Simulation summary

LDA run on Cu2 O3 Sr1 in No. 65 finished: density of states within about 0.4 eV of the Fermi level = 0.295 states/eV per atom
r2SCAN run on Mg1 Pd1 Ti1 Zr1 in No. 35 finished: density of states within about 0.4 eV of the Fermi level = 0.654 states/eV per atom, highest zone-centre vibration of the computed cell = 267.5 cm⁻¹
SCAN+rVV10 run on Mo3 Pt1 S7 Te1 in No. 156 finished: density of states within about 0.4 eV of the Fermi level = 0.236 states/eV per atom
WC run on Ag2 Hg1 Se3 Si1 Te1 in No. 8 finished: density of states within about 0.4 eV of the Fermi level = 0.138 states/eV per atom
LDA run on O3 Ti2 in No. 12 finished: density of states within about 0.4 eV of the Fermi level = 0.470 states/eV per atom
r2SCAN run on In1 O4 W1 in No. 14 finished: density of states within about 0.4 eV of the Fermi level = 0.400 states/eV per atom
PBEsol run on Hf5ZrAuSn in Pmm2 finished: density of states within about 0.4 eV of the Fermi level = 0.807 states/eV per atom, shear modulus (Hill average) = 70.75 GPa, Young's modulus (Hill average) = 179.1 GPa, highest zone-centre vibration of the computed cell = 243.8 cm⁻¹, energy of mixing from Zr6AuSn and Hf6AuSn in the Pm-3 structure = 1.265 meV/atom, Poisson's ratio (Hill average) = 0.266
PBEsol run on B4 Lu1 Y3 in No. 8 finished: density of states within about 0.4 eV of the Fermi level = 0.637 states/eV per atom, shear modulus (Hill average) = 51.94 GPa, Young's modulus (Hill average) = 125.6 GPa, highest zone-centre vibration of the computed cell = 966.3 cm⁻¹, energy of mixing from YB and LuB in the Cmcm structure = 3.834 meV/atom, Poisson's ratio (Hill average) = 0.209
PBEsol+SOC run on C6 Cr1 Ta2 Ti2 V1 in No. 5 finished: density of states within about 0.4 eV of the Fermi level = 0.452 states/eV per atom, largest spin moment on one atom = 1.492 μB, largest orbital moment on one atom, in size = 0.005 μB
PBEsol run on N2 Ni1 Si4 Sr2 Zn3 in No. 21 finished: density of states within about 0.4 eV of the Fermi level = 0.247 states/eV per atom, shear modulus (Hill average) = 49.56 GPa, Young's modulus (Hill average) = 127.5 GPa, highest zone-centre vibration of the computed cell = 976.5 cm⁻¹, energy of mixing from SrNi2Si2N and SrZn2Si2N in the I4/mmm structure = -14 meV/atom, Poisson's ratio (Hill average) = 0.286
BEEF-vdW run on Sc3S4 in C2/m finished: density of states within about 0.4 eV of the Fermi level = 0.329 states/eV per atom
HSE12s run on Hf1 Ir3 in No. 221 finished: density of states within about 0.4 eV of the Fermi level = 0.510 states/eV per atom, highest zone-centre vibration of the computed cell = 212.4 cm⁻¹